compound	case	theory	remark	saturation coverage (until sites run out or further molecules gain over 0.5 eV less than the first) [molecules per nm²]
Si0.5Ge0.5(100), with OH on each dimer's Si and H on its Ge, on alternate sides of the row	inhibitor layer of butanethiol (bound by BuSH → C4H9S* + H*, opening a bond of the surface), 1.22 nm² cell	optB88-vdW//r²SCAN+rVV10	r2SCAN+rVV10 missed its lab check on layers' densities and losses; one more molecule would fit; this layer may not form	1.6